Computed values

* hexagonal Ni3N, neutral Ni vacancy defect (VNi), 24 atoms per supercell: GGA-PBEsol density of electronic states g(E) within roughly 0.4 eV on either side of the Fermi level 0.710 states/eV per atom
* Sr3CdGe4Si in Cm: r²SCAN (remark: doubtful: it includes the strain energy of another functional's geometry) formation energy from the elements -0.45 eV atom⁻¹
* InAl2N2As in No. 156, (11-20) face, t_film = 5.2 Å: GGA-PBEsol avg. NN distance r_NN 1.988 Å, geometric slab thickness excluding atomic radii 4.586 Å, minimum distance between any two atoms 1.819 Å
* InAl2Sb3 in No. 156, (11-20) face, t_film = 6.7 Å: DFT-LDA theoretical minimum vertical band gap 0.403 eV
* LiInS2 in No. 160: GGA-PBEsol formation energy from the elements -0.91 eV atom⁻¹
* In2AlAsSb2 in No. 44, (010) face, t_film = 13.2 Å: r²SCAN avg. NN distance r_NN 2.636 Å, geometric slab thickness excluding atomic radii 11.50 Å, minimum distance between any two atoms 2.562 Å
* HfTiN2 in No. 187: MACE-MPA-0 (machine-learned potential) minimum optical phonon frequency ω_min at the Γ point (imaginary modes negative) 179.7 1/cm
* Zn5S2Se2Te in No. 44, (100) face, t_film = 4.0 Å: HSE03 theoretical minimum vertical band gap 2.606 eV
* Li2PtOsO6 in No. 148, Os-site Nb (NbOs), 1-in-4 replacement: GGA-PBE density of electronic states g(E) within roughly 0.4 eV on either side of the Fermi level 0.369 states/eV per atom
* Zn6S2Se3Te in P3m1, neutral Zn vacancy (site 5 of 6), 36-atom cell, from the pure elements: GGA-PBE (remark: doubtful: it includes the strain energy of another functional's geometry) ΔE_f 1.21 eV
* NaAsF6 in No. 225, (001) face, t_film = 4.0 Å: GGA-PBEsol IP 9.43 eV
* Ni2GeSi in No. 11, (001) face, t_film = 11.3 Å: GGA-PBEsol electron work function 4.49 eV
* Mg3Hg2S2Te3 in No. 8: HSE03 theoretical band-gap energy 1.35 eV
* Si-I, (001) face, film thickness: 8.2 Å, termination: H: HSE theoretical minimum vertical band gap 2.178 eV; vs lab value: bulk Si (diamond, Fd-3m): smallest direct gap = 3.3 eV (300 K)
* Ti3CN2 in No. 12, Ti-site Hf (HfTi) (site 1 of 2), 1-in-15 replacement: r²SCAN (remark: doubtful: it includes the strain energy of another functional's geometry) substitution energy 0.25 eV
* Al5P4As in No. 82, (100) face, t_film = 8.8 Å: GGA-PBE IP 5.24 eV
* orthorhombic CaZrO3, (100) face, t_film = 5.8 Å: DFT-LDA theoretical minimum vertical band gap 3.707 eV
* defect chalcopyrite ZnGa2S4: r²SCAN lattice constant a 5.312 Å, length of lattice vector c 10.39 Å; vs lab value: a = 5.274, c = 10.44 Å (defect chalcopyrite, 298 K, structure uncertain)
* HfTiVN3 in No. 156, neutral Hf vacancy defect (Va_Hf), 24 atoms per supercell: DFT-LDA density of electronic states g(E) within roughly 0.4 eV on either side of the Fermi level 0.389 states/eV per atom, total spin moment m_s of the cell 0.000 μ_B, largest on-site spin moment 0.001 μ_B
* ScVMnCo in P4mm: GGA-PBEsol volume 12.9 Å³/atom
* NbSnS2Se2 in No. 6, 2D slab, 3-layer: PBE+D3(BJ) avg. NN distance r_NN 2.527 Å, z_max − z_min of the atomic positions 14.64 Å, average spacing between adjacent layers 5.811 Å
* Ti3GeO8 in No. 44: DFT-LDA mass density 4.224 g cm⁻³, avg. NN distance r_NN 1.816 Å, lattice constant a 3.738 Å, b lattice parameter 8.543 Å, length of lattice vector c 8.477 Å, average distance d_avg from Ti to the 4 nearest atoms 1.856 Å
* Pd2Si in No. 62: GGA-PBEsol density of electronic states g(E) within roughly 0.4 eV on either side of the Fermi level 0.188 states/eV per atom
* HfZr7C8 in C2/m: PET-OMat-S (machine-learned potential) volume 13.0 Å³/atom
* Co3PdSi4 in No. 146, Co-site Al (AlCo), 1-in-12 replacement: r²SCAN density of electronic states g(E) within roughly 0.4 eV on either side of the Fermi level 0.360 states/eV per atom
* Mg3Au in P63/mmc, (0001) surface, 4.3 Å film: MACE-MPA-0 (machine-learned potential) surface energy per unit area 0.76 J/m2
* ferroelectric LiTaO3 in No. 161, (11-20) face, t_film = 5.2 Å: MACE-MPA-0 (machine-learned potential) surface energy per unit area 0.95 J/m2
* Sb2Te3 in No. 71: PET-OMat-S (machine-learned potential) formation energy from the elements -0.01 eV atom⁻¹; vs lab value: Sb2Te3 (rhombohedral, R-3m): formation enthalpy = -56.5 kJ/mol (298 K)
* matlockite-type SrFCl in P4/nmm, Br substituting for Cl, 1 in 8: PBEsol+D3(BJ) theoretical largest gap near E_F 5.615 eV, theoretical electronic gap between occupied and empty levels 5.615 eV
* PtCu4, slab model of the (001) surface, thickness ≈ 13 Å, indexed as {110} in the underlying cubic cell, Ni substituted for the outermost Cu: WC density of electronic states g(E) within roughly 0.2 eV on either side of the Fermi level 1.038 states/eV per atom, degree of spin polarisation around E_F -57.31 %, largest on-site spin moment 0.628 μ_B
* B20 MnSi, (001) face, t_film = 6.7 Å: BLYP electron work function 3.75 eV
* TiNbMoSi6 in No. 3, neutral Mo on the Ti site (MoTi), 36 atoms per supercell: GGA-PBEsol average outward relaxation of the first-neighbor shell around the defect 0.001 Å, maximum change in position of a host atom 0.031 Å